First-principles data

According to DFT (r2SCAN), t-phase HfO2 (P42/nmc) with 6.25% B (cation-site basis) and 1.56% compensating O vacancies (O-site basis) (cell and ions relaxed to zero stress, single Hf30B2O63 SQS cell) (remark: the same calculation in r2SCAN+rVV10 missed its lab check; the tetragonal cell is distorted, and is tetragonal only on average) has an εr^S (static, mean) of 27.6, a lowest eigenvalue of the clamped static dielectric tensor of 20.1, a middle principal static relative permittivity at fixed strain of 28.9 and a maximum principal static dielectric constant, strain-clamped of 33.9.
According to DFT (PBEsol), tetragonal (P42/nmc) HfO2 with Y on 12.5% of the cation sites, Ti on 6.25% of the cation sites and compensating vacancies on 3.12% of the O sites (stress-free, one quasi-random Hf26Y4Ti2O62 cell) (remark: the same calculation in r2SCAN+rVV10 missed its lab check; the tetragonal cell is distorted, and is tetragonal only on average) has an εr^S (static, mean) of 30.3, a lowest eigenvalue of the clamped static dielectric tensor of 27.1, a middle principal static relative permittivity at fixed strain of 30.9 and a maximum principal static dielectric constant, strain-clamped of 33.0.
According to DFT-LDA, polar orthorhombic Hf0.5Zr0.5O2 (space group 29) with cation-site Ca at 3.12% and compensating O vacancies on 1.56% of the O sublattice ((111) film, in-plane biaxial strain +2%, a single quasi-random Zr16Hf15CaO63 configuration) (remark: not checked against measurements) has an εr^S (static, mean) of 25.9, a static dielectric constant perpendicular to the film plane at constant strain of 26.3, an ε∞ (mean) of 5.26, an εaa(0) at fixed strain, a being the long axis of 21.9, a static dielectric constant along b at fixed strain of 27.6 and a static dielectric constant along the polar c axis at fixed strain of 28.4.
At the DFT (r2SCAN) level, Nb-doped monoclinic ZrO2 (P21/c) with 12.5% of cation sites doped and charge-compensating cation vacancies on 3.12% of cation sites (cell and ions relaxed to zero stress, single Zr27Nb4O64 SQS cell) shows an εr^S (static, mean) of 21.4, a lowest eigenvalue of the clamped static dielectric tensor of 17.5, a middle principal static relative permittivity at fixed strain of 22.3 and a maximum principal static dielectric constant, strain-clamped of 24.5.
According to DFT-LDA, tetragonal Hf0.5Zr0.5O2 (P42/nmc) whose O sites are 3.12% vacant, uncompensated (on a (001) polar-phase template at 0% epitaxial strain, in its own energetically favored orientation, one Hf16Zr16O62 quasirandom configuration) (remark: the same calculation in r2SCAN+rVV10 missed its lab check) has an εr^S (static, mean) of 56.4, a static permittivity normal to the film at fixed strain, with its fourfold axis in the film's plane of 76.0, a lowest eigenvalue of the clamped static dielectric tensor of 19.1, a middle principal static relative permittivity at fixed strain of 73.2 and a maximum principal static dielectric constant, strain-clamped of 77.0.
At the hybrid DFT (HSE06) level, Hf0.5Zr0.5O2:Ta,N (P21/c monoclinic) with 3.12% cation-site Ta and 1.56% anion-site N (cell and ions relaxed to zero stress, single Zr16Hf15TaO63N SQS cell) shows an εr^S (static, mean) of 18.3, a lowest eigenvalue of the clamped static dielectric tensor of 15.5, a middle principal static relative permittivity at fixed strain of 18.8 and a maximum principal static dielectric constant, strain-clamped of 20.5.
At the r2SCAN+rVV10 level, titanium-doped tetragonal-phase Hf0.5Zr0.5O2 (P42/nmc), doping level 6.25% of cation sites (cell and ions relaxed to zero stress, single Hf15Zr15Ti2O64 SQS cell) (remark: this method missed its lab check; the cell is held, and may deform if free; functionals disagree widely) shows an εr^S (static, mean) of 65.1, a lowest eigenvalue of the clamped static dielectric tensor of 18.4, a middle principal static relative permittivity at fixed strain of 74.7 and a maximum principal static dielectric constant, strain-clamped of 102.1.
According to DFT-LDA, P21/c HfO2 (epitaxial constraint: polar phase (101), biaxial strain +3%, orientation chosen by lowest energy for this phase) (remark: not checked against measurements) has an εr^S (static, mean) of 17.6, a static permittivity normal to the film (at fixed strain, with its long axis at about 45° to the film's normal, its twofold axis in the film's plane and the normal within its obtuse angle) of 19.0, an ε∞ (mean) of 5.11, a lowest eigenvalue of the clamped static dielectric tensor of 14.7, a middle principal static relative permittivity at fixed strain of 17.9 and a maximum principal static dielectric constant, strain-clamped of 20.1.
According to r2SCAN+rVV10, t-phase HfO2 (P42/nmc) with 9.38% Sr (cation-site basis) and 4.69% compensating O vacancies (O-site basis) (cell and ions relaxed to zero stress, single Hf29Sr3O61 SQS cell) (remark: this method missed its lab check; the tetragonal cell is distorted, and is tetragonal only on average) has an εr^S (static, mean) of 26.4, a lowest eigenvalue of the clamped static dielectric tensor of 22.9, a middle principal static relative permittivity at fixed strain of 26.2 and a maximum principal static dielectric constant, strain-clamped of 30.1.
At the DFT (PBEsol) level, t-phase HfO2 (P42/nmc) with 6.25% Sc (cation-site basis) and 1.56% compensating O vacancies (O-site basis) (on a (111) polar-phase template at -2% epitaxial strain, in its own energetically favored orientation, one Hf30Sc2O63 quasirandom configuration) (remark: the same calculation in r2SCAN+rVV10 missed its lab check; the tetragonal cell is distorted, and is tetragonal only on average) shows an εr^S (static, mean) of 37.1, an out-of-plane static permittivity at fixed strain, fourfold axis about 55° from the film normal of 37.7, a lowest eigenvalue of the clamped static dielectric tensor of 19.2, a middle principal static relative permittivity at fixed strain of 43.6 and a maximum principal static dielectric constant, strain-clamped of 48.6.
At the DFT-LDA level, aluminum and germanium co-doped monoclinic HfO2 (P21/c) on 12.5% and 6.25% of cation sites respectively, with 3.12% of O sites vacant for charge compensation (cell and ions relaxed to zero stress, single Hf26Al4Ge2O62 SQS cell) shows an εr^S (static, mean) of 17.5, a lowest eigenvalue of the clamped static dielectric tensor of 15.3, a middle principal static relative permittivity at fixed strain of 18.4 and a maximum principal static dielectric constant, strain-clamped of 19.0.
At the DFT (r2SCAN) level, monoclinic (P21/c) ZrO2 with La on 12.5% of the cation sites, Ti on 6.25% of the cation sites and compensating vacancies on 3.12% of the O sites (stress-free, one quasi-random Zr26La4Ti2O62 cell) shows an εr^S (static, mean) of 23.7, a lowest eigenvalue of the clamped static dielectric tensor of 19.3, a middle principal static relative permittivity at fixed strain of 25.2 and a maximum principal static dielectric constant, strain-clamped of 26.6.
At the hybrid DFT (HSE06) level, monoclinic (P21/c) HfO2:Ce, 12.5% cation substitution, dopants in successive adjacent cation planes perpendicular to the polar phase's c direction (variable-cell relaxation to zero stress, Hf28Ce4O64 supercell) shows an εr^S (static, mean) of 18.8, a lowest eigenvalue of the clamped static dielectric tensor of 16.1, a middle principal static relative permittivity at fixed strain of 19.2 and a maximum principal static dielectric constant, strain-clamped of 21.0.
According to r2SCAN+rVV10, tetragonal (P42/nmc) ZrO2 co-doped with 12.5 at.% La and 12.5 at.% Ta (cation basis) (cell and ions relaxed to zero stress, single Zr24La4Ta4O64 SQS cell) (remark: this method missed its lab check; the tetragonal cell is distorted, and is tetragonal only on average) has an εr^S (static, mean) of 39.7, a lowest eigenvalue of the clamped static dielectric tensor of 25.6, a middle principal static relative permittivity at fixed strain of 45.8 and a maximum principal static dielectric constant, strain-clamped of 47.8.
At the DFT (PBEsol) level, polar orthorhombic (Pca21) Hf0.5Zr0.5O2 with Ca on 6.25% of the cation sites and compensating vacancies on 3.12% of the O sites ((111) film at 0% biaxial strain, one quasi-random Hf15Zr15Ca2O62 cell) (remark: not checked against measurements) shows an εr^S (static, mean) of 24.1, a static dielectric constant perpendicular to the film plane at constant strain of 24.5, an ε∞ (mean) of 5.17, an εaa(0) at fixed strain, a being the long axis of 21.1, a static dielectric constant along b at fixed strain of 25.1 and a static dielectric constant along the polar c axis at fixed strain of 26.1.
At the DFT (PBEsol) level, tetragonal (P42/nmc) Hf0.5Zr0.5O2 with Ti on 6.25% of the cation sites (clamped to the polar phase's (111) plane at +3% biaxial strain, in its own lowest orientation, one quasi-random Hf15Zr15Ti2O64 cell) (remark: the same calculation in r2SCAN+rVV10 missed its lab check; the tetragonal cell is distorted, and is tetragonal only on average) shows an εr^S (static, mean) of 41.1, an out-of-plane static permittivity at fixed strain, fourfold axis about 55° from the film normal of 28.6, a lowest eigenvalue of the clamped static dielectric tensor of 18.8, a middle principal static relative permittivity at fixed strain of 31.3 and a maximum principal static dielectric constant, strain-clamped of 73.1.
At the DFT (PBEsol) level, Mg-doped monoclinic Hf0.5Zr0.5O2 (P21/c) with Mg on 3.12% of cation sites and charge-compensating vacancies on 1.56% of O sites (on a (001) polar-phase template at +3% epitaxial strain, in its own energetically favored orientation, one Zr16Hf15MgO63 quasirandom configuration) (remark: not checked against measurements) shows an εr^S (static, mean) of 19.6, a static relative permittivity perpendicular to the film, strain fixed, long and twofold axes in-plane of 21.5, an ε∞ (mean) of 5.04, a lowest eigenvalue of the clamped static dielectric tensor of 16.7, a middle principal static relative permittivity at fixed strain of 20.4 and a maximum principal static dielectric constant, strain-clamped of 21.6.
According to DFT-LDA, TiO2:Al (rutile, 2 Al_Ti + 1 V_O in 8 f.u.) (lowest-energy configuration found, (110) film under -1% biaxial strain, space group Cm, ideal rutile axes with a ≤ b, single domain at 0 K and constant strain) (remark: the same calculation in r2SCAN+rVV10 missed its lab check; undoped rutile TiO2 comes out much too soft) has an average static permittivity ⟨εs⟩ of 33.1, an out-of-plane static κ of 29.5, a static dielectric tensor component εaa of 26.4, a b-axis static k value of 26.4 and a total (ionic + electronic) dielectric constant in the c direction of 46.4.
At the DFT-LDA level, tetragonal (P42/nmc) Hf0.5Zr0.5O2 with Dy on 6.25% of the cation sites and compensating vacancies on 1.56% of the O sites (stress-free, one quasi-random Hf15Zr15Dy2O63 cell) (remark: the same calculation in r2SCAN+rVV10 missed its lab check) shows an εr^S (static, mean) of 38.5, a lowest eigenvalue of the clamped static dielectric tensor of 23.2, a middle principal static relative permittivity at fixed strain of 42.5 and a maximum principal static dielectric constant, strain-clamped of 49.8.
According to DFT (PBEsol), perovskite CaTiO3:Zr (4 Zr_Ti per 8 f.u.) (one SQS supercell relaxed to zero stress, P1 symmetry, apc ≤ bpc ≤ cpc, monodomain, fixed-strain response at T = 0 K) (remark: the same calculation in r2SCAN+rVV10 missed its lab check; the cell is polar, so this may be a frozen ferroelectric's response; r2SCAN+rVV10 overestimates undoped CaTiO3's permittivity) has an average static permittivity ⟨εs⟩ of 60.6, a static dielectric tensor component εaa of 83.5, a b-axis static k value of 50.3 and a total (ionic + electronic) dielectric constant in the c direction of 47.9.
At the r2SCAN+rVV10 level, polar orthorhombic (Pca21) HfO2 with Mg on 6.25% of the cation sites and compensating vacancies on 3.12% of the O sites ((111) film at +2% biaxial strain, one quasi-random Hf30Mg2O62 cell) (remark: not checked against measurements) shows an εr^S (static, mean) of 23.7, a static dielectric constant perpendicular to the film plane at constant strain of 23.8, an ε∞ (mean) of 4.59, an εaa(0) at fixed strain, a being the long axis of 20.3, a static dielectric constant along b at fixed strain of 24.7 and a static dielectric constant along the polar c axis at fixed strain of 26.0.
According to r2SCAN+rVV10, tetragonal (P42/nmc) ZrO2 with Y on 6.25% of the cation sites and Nb on 6.25% of the cation sites (clamped to the polar phase's (001) plane at 0% biaxial strain, in its own lowest orientation, one quasi-random Zr28Y2Nb2O64 cell) (remark: this method missed its lab check) has an εr^S (static, mean) of 48.6, a static permittivity normal to the film at fixed strain, with its fourfold axis in the film's plane of 67.4, a lowest eigenvalue of the clamped static dielectric tensor of 19.1, a middle principal static relative permittivity at fixed strain of 58.7 and a maximum principal static dielectric constant, strain-clamped of 68.0.
At the DFT (PBEsol) level, cerium-doped HfO2, monoclinic P21/c polymorph, 6.25% cation-site doping (cell and ions relaxed to zero stress, single Hf30Ce2O64 SQS cell) shows an εr^S (static, mean) of 19.2, a lowest eigenvalue of the clamped static dielectric tensor of 16.0, a middle principal static relative permittivity at fixed strain of 19.7 and a maximum principal static dielectric constant, strain-clamped of 21.8.
At the r2SCAN+rVV10 level, Al-doped monoclinic ZrO2 (P21/c) with Al on 6.25% of cation sites and charge-compensating vacancies on 1.56% of O sites (on a (111) polar-phase template at +2% epitaxial strain, in its own energetically favored orientation, one Zr30Al2O63 quasirandom configuration) (remark: not checked against measurements) shows an εr^S (static, mean) of 22.7, an out-of-plane static dielectric constant (constant strain, long axis ~55° and twofold axis ~55° from the film normal, normal inside the obtuse angle) of 21.0, an ε∞ (mean) of 4.92, a lowest eigenvalue of the clamped static dielectric tensor of 18.5, a middle principal static relative permittivity at fixed strain of 22.1 and a maximum principal static dielectric constant, strain-clamped of 27.5.
At the DFT (PBEsol) level, t-phase Hf0.5Zr0.5O2 (P42/nmc) with 6.25% Al (cation-site basis) and 1.56% compensating O vacancies (O-site basis) (on a (111) polar-phase template at -1% epitaxial strain, in its own energetically favored orientation, one Hf15Zr15Al2O63 quasirandom configuration) (remark: the same calculation in r2SCAN+rVV10 missed its lab check; the tetragonal cell is distorted, and is tetragonal only on average) shows an εr^S (static, mean) of 38.6, an out-of-plane static permittivity at fixed strain, fourfold axis about 55° from the film normal of 41.1, a lowest eigenvalue of the clamped static dielectric tensor of 20.7, a middle principal static relative permittivity at fixed strain of 46.3 and a maximum principal static dielectric constant, strain-clamped of 48.8.
According to DFT (PBEsol), HfO2 (Pca2₁) doped with Si at 6.25% of the cation sublattice ((001) film, in-plane biaxial strain -2%, a single quasi-random Hf30Si2O64 configuration) (remark: not checked against measurements) has an εr^S (static, mean) of 24.5, a static dielectric constant perpendicular to the film plane at constant strain of 28.8, an ε∞ (mean) of 5.08, an εaa(0) at fixed strain, a being the long axis of 19.3, a static dielectric constant along b at fixed strain of 25.4 and a static dielectric constant along the polar c axis at fixed strain of 28.8.
At the r2SCAN+rVV10 level, tetragonal (P42/nmc) ZrO2 with Mg on 3.12% of the cation sites and compensating vacancies on 1.56% of the O sites (clamped to the polar phase's (111) plane at -2% biaxial strain, in its own lowest orientation, one quasi-random Zr31MgO63 cell) (remark: this method missed its lab check) shows an εr^S (static, mean) of 47.4, an out-of-plane static permittivity at fixed strain, fourfold axis about 55° from the film normal of 66.4, a lowest eigenvalue of the clamped static dielectric tensor of 19.0, a middle principal static relative permittivity at fixed strain of 38.1 and a maximum principal static dielectric constant, strain-clamped of 85.0.
According to r2SCAN+rVV10, tetragonal (P42/nmc) Hf0.5Zr0.5O2 with La on 12.5% of the cation sites and compensating vacancies on 3.12% of the O sites (clamped to the polar phase's (111) plane at 0% biaxial strain, in its own lowest orientation, one quasi-random Hf14Zr14La4O62 cell) (remark: this method missed its lab check; the tetragonal cell is distorted, and is tetragonal only on average) has an εr^S (static, mean) of 31.2, an out-of-plane static permittivity at fixed strain, fourfold axis about 55° from the film normal of 27.4, a lowest eigenvalue of the clamped static dielectric tensor of 26.5, a middle principal static relative permittivity at fixed strain of 30.3 and a maximum principal static dielectric constant, strain-clamped of 36.7.
According to DFT-LDA, perovskite SrTiO3:Ba (3 Ba_Sr per 4 f.u.) (lowest arrangement found, (001) film at 0% biaxial strain, space group Pm, pseudocubic axes a ≤ b, single domain at 0 K and fixed strain) (remark: the same calculation in r2SCAN+rVV10 missed its lab check; functionals disagree over twofold along one direction; for one orientation of the dopants; the cell is polar, so this may be a frozen ferroelectric's response; omits the quantum motion that keeps real SrTiO3 non-polar) has an average static permittivity ⟨εs⟩ of 146, an out-of-plane static κ of 160, a static dielectric tensor component εaa of 140, a b-axis static k value of 140 and a total (ionic + electronic) dielectric constant in the c direction of 160.
At the DFT (r2SCAN) level, Sc/Nb co-substituted HfO2 (monoclinic, P21/c) with cation fractions of 6.25% and 6.25%, respectively (cell and ions relaxed to zero stress, single Hf28Sc2Nb2O64 SQS cell) shows an εr^S (static, mean) of 18.6, a lowest eigenvalue of the clamped static dielectric tensor of 15.1, a middle principal static relative permittivity at fixed strain of 19.5 and a maximum principal static dielectric constant, strain-clamped of 21.3.
According to DFT (r2SCAN), silicon-doped tetragonal-phase Hf0.5Zr0.5O2 (P42/nmc), doping level 18.8% of cation sites (cell and ions relaxed to zero stress, single Hf13Zr13Si6O64 SQS cell) (remark: the same calculation in r2SCAN+rVV10 missed its lab check; the tetragonal cell is distorted, and is tetragonal only on average; the cell is held, and may deform if free) has an εr^S (static, mean) of 23.8, a lowest eigenvalue of the clamped static dielectric tensor of 18.1, a middle principal static relative permittivity at fixed strain of 22.3 and a maximum principal static dielectric constant, strain-clamped of 31.1.
According to DFT-LDA, Sc-doped monoclinic HfO2 (P21/c) with 6.25% of cation sites doped, charge-compensating O vacancies on 1.56% of O sites and uncompensated O vacancies on a further 1.56% (cell and ions relaxed to zero stress, single Hf30Sc2O62 SQS cell) (remark: not checked against measurements) has an εr^S (static, mean) of 17.5, an ε∞ (mean) of 5.17, a lowest eigenvalue of the clamped static dielectric tensor of 14.6, a middle principal static relative permittivity at fixed strain of 18.1 and a maximum principal static dielectric constant, strain-clamped of 19.8.